First-principles data

According to rev-vdW-DF2, the reaction CH3C(CH2)C(CH2)(CH3)O* + O* → CH3C(CH2)(O)C(CH2)CH2* + OH* on Ru(10-11) (remark: this method missed its lab check) has an activation energy relative to the separately adsorbed reactants of 1.44 eV.
According to r2SCAN+rVV10//rev-vdW-DF2, the reaction Mo(EtCp)2* + O* → Mo(cyclo[C(CH2CH2)CHCHCHCH])(EtCp)* + OH* on Mo(110) (remark: the same calculation in rev-vdW-DF2 missed its lab check) has an activation energy relative to the separately adsorbed reactants of 1.53 eV.
According to rev-vdW-DF2, the reaction Ir(CH2CHCH2)2* + O* → Ir(CH2CHCH2)* + CH2CH(CH2)O* on the Ir(211) surface (remark: this method missed its lab check; only an estimate, as no saddle converged) has an activation energy relative to the separately adsorbed reactants of 2.59 eV.
According to r2SCAN+rVV10//rev-vdW-DF2, the reaction H2O* + I* → HI* + OH* on the Rh(111) surface (remark: the same calculation in rev-vdW-DF2 missed its lab check; the slab's lower magnetic state isn't used; the top lies below the separated reactants or products) has an activation energy relative to the separately adsorbed reactants of 2.08 eV.
According to optB88-vdW//rev-vdW-DF2, the reaction AlCl3* + NiCl2* → AlCl4* + NiCl* on Al/Ni-terminated NiAl(110) (remark: the same calculation in rev-vdW-DF2 missed its lab check; only an estimate, as no saddle converged; further bonds break past the saddle; the top lies below the separated reactants or products) has an activation energy relative to the separately adsorbed reactants of 0.36 eV.